DFT results

Zr3Al2Si [Pnma] by r²SCAN => net magnetization 0.0 Bohr magnetons per atom
Mn2CoAs3 [R-3m, No. 166] by r²SCAN => volume per atom 16 Å3/atom
Sr10PbBi4HfO24 [P-1, No. 2] by HSE => theoretical SOC-corrected band gap 2.36 eV
MgZn2BeTe4 [I-42m] by r2SCAN+rVV10 => volume per atom 28 Å3/atom
PbBe2Si2O7 [Pmn2_1, No. 31], neutral missing oxygen atom by r²SCAN => vacancy-induced change in total magnetic moment 0.00 Bohr magnetons
RhPd3Bi8 [R-3, No. 148], (10-11)-oriented surface by r2SCAN+rVV10 => specific surface energy 0.7 J/m2
thulium oxide selenide (Tm2O2Se) [P-3m1, No. 164] by r²SCAN (remark: 4f moments left out) => net magnetization 0.0 Bohr magnetons per atom
LiMn14S14I [I-4, No. 82] by HSE => E_f -1.2 eV/atom
HfTi7N8 [Fm-3m] by r²SCAN => E_f -1.9 eV/atom
MoSb2S [P-1, No. 2] by r²SCAN => E_f -0.4 eV/atom
GdY17Ga6O36 [Cm, No. 8] by PBE0 => E_f -3.3 eV/atom
ZnGa11N12 [P31m, No. 157], (20-21)-oriented surface by r²SCAN => specific surface energy 2.1 J/m2
Ta8CuAu3 [Pmmm, No. 47], (113)-oriented surface by r²SCAN => specific surface energy 2.2 J/m2
In2SiF6 [Fm-3m, No. 225] by r²SCAN => ρ 4.11 g/cm³, energy above the convex hull of competing phases 23 meV/atom, cohesive energy (E_coh) 4.37 eV/atom
Ba5V3O13 [P6_3/m, No. 176] by r2SCAN+U => theoretical smallest direct gap 1.77 eV
Mn8Co13Sb8 [I-4m2, No. 119], elements: metals by r²SCAN => lowest energy change on exchanging the positions of two dissimilar atoms 1.20 eV
Sr2La2Mg2TaSbO12 [R3, No. 146], (10-11)-oriented surface by r²SCAN (remark: may be polar) => specific surface energy 1.5 J/m2
Zr20Cd7Ga5N12 [P3m1, No. 156] by r²SCAN => ρ 7.27 g/cm³, energy above the convex hull of competing phases 91 meV/atom, cohesive energy (E_coh) 5.57 eV/atom, electronic density of states at the Fermi level N(E_F) 0.47 per eV per atom
Mg2NiIr5B2 [P4/mbm], (110) surface, slab: large by r²SCAN => r2SCAN-calculated adsorption energy E_ads for H2O -1.18 eV, r2SCAN-calculated adsorption energy E_ads for NH3 -1.13 eV, r2SCAN adsorption energy difference (H2O minus NH3) -0.050 eV
CoNiPt2 [I4/mmm] by r²SCAN => volume per atom 13 Å3/atom
bismuthyl nitrate (BiO(NO3)) [Aem2, No. 39] by r2SCAN+rVV10 => bulk modulus B 41 GPa
LuFe2O5 [P2_1/c, No. 14] by r2SCAN+U => shear modulus 74 GPa, tensile modulus 195 GPa
Al23VTe13S23 [P1, No. 1], (001)-oriented surface by r²SCAN (remark: perhaps lowered by a distortion) => specific surface energy 0.6 J/m2
CsZn4Ga5Te3Se9 [P1, No. 1] by r2SCAN+rVV10 => shear modulus 23 GPa, tensile modulus 57 GPa
Sc2ZrRe5 [R-3m], (10-14) surface by r²SCAN => specific surface energy 2.8 J/m2
Ga7RhO12 [P-1, No. 2] by HSE => net magnetization 0.0 Bohr magnetons per atom
Cs2GaTaSe3S2 [C2, No. 5] by r2SCAN+rVV10 => E_f -1.2 eV/atom
barium lithium hydride (LiBaH3) [Pm-3m, No. 221] by r²SCAN => volume per atom 13 Å3/atom
BaAu2SnS4 [C222_1, No. 20] by r²SCAN => ρ 6.19 g/cm³, energy above the convex hull of competing phases -26 meV/atom, cohesive energy (E_coh) 3.90 eV/atom [experiment: density 6.34 g/cm³ (orthorhombic, calculated from lattice parameters)]
ordered Hf0.75Zr0.25C [R-3m, No. 166] by r²SCAN => volume per atom 13 Å3/atom
rhombohedral lanthanum oxide fluoride [R-3m, No. 166] by r2SCAN+U, at the ground state's structure => predicted Ce³⁺ 5d level position below the host CBM 0.31 eV
Sr2ZrSnSi2O10 [Pna2_1, No. 33] by HSE => E_f -2.9 eV/atom